compound  symmetry  system  functional  result
Ti₃Fe  Immm  -  PET-OMat-S (machine-learned potential)  energy of formation -0.2 eV/atom
Zn₃S₂Te  I-4m2  ε_biax = +3.6% in the (001) plane, all other strains zero  HSE  computed band gap 2.0 eV